compound  system  method  remark  result
180° ferroelectric domain wall lying in the (11-20) plane of wurtzite Al0.500Mg0.250Ti0.250N  armchair inversion domain wall, one random 240-site supercell  HSE06 on r2SCAN+rVV10 geometries  not checked against measurements  wall energy 200 mJ/m²; mean barrier for sideways motion of the flat domain wall by one step 155 mJ/m²
180° ferroelectric domain wall lying in the (11-20) plane of wurtzite AlN  armchair inversion domain wall, biaxial strain of -1% normal to the polar axis  HSE06 on r2SCAN+rVV10 geometries  not checked against measurements  wall energy 304.2 mJ/m²; domain-wall motion barrier per unit wall area 333.9 mJ/m²
180° ferroelectric domain wall lying in the (11-20) plane of wurtzite Al0.833Sc0.167N  armchair inversion domain wall, one random 240-site supercell  HSE06 on r2SCAN+rVV10 geometries  not checked against measurements  wall energy 248 mJ/m²; mean barrier for sideways motion of the flat domain wall by one step 246 mJ/m²
the 180° domain wall on (100) in tetragonal PbTi0.833Zr0.167O3  one random arrangement of 180 sites  HSE06 on r2SCAN+rVV10 geometries  not checked against measurements; the walls aren't all flat  wall energy 193 mJ/m²
180° ferroelectric domain wall lying in the (21-30) plane of wurtzite SiC  IDB*-type boundary kinked every 2½ cells, advancing by displacement of its kinks  DFT-PBEsol  not checked against measurements  wall energy 536.7 mJ/m²; domain-wall motion barrier per unit wall area 355.3 mJ/m²; polarization jump across the domain wall 381.6 μC/cm2
180° ferroelectric domain wall lying in the (31-40) plane of wurtzite MgSe  kinked IDB*, kink spacing 3½ cells, migrating by kink motion, +3% biaxial strain perpendicular to the polar axis  DFT-PBEsol  not checked against measurements  wall energy 59.4 mJ/m²; domain-wall motion barrier per unit wall area 27.4 mJ/m²; polarization jump across the domain wall 87.7 μC/cm2
180° ferroelectric domain wall lying in the (11-20) plane of wurtzite AlP  armchair inversion domain wall, biaxial strain of -3% normal to the polar axis  LDA on r2SCAN+rVV10 geometries  not checked against measurements  wall energy 299 mJ/m²; domain-wall motion barrier per unit wall area 282.1 mJ/m²
the 180° domain wall on (010) in polar orthorhombic (Pca21) Hf0.929Ti0.071O2  with the tetragonal pattern reversed and the polar layers in register, which is locally Pbca, one random arrangement of 168 sites  HSE06 on r2SCAN+rVV10 geometries  not checked against measurements  wall energy -9 mJ/m²; mean barrier for the wall to move one step, held flat (with oxygen crossing the cation plane) 274 mJ/m²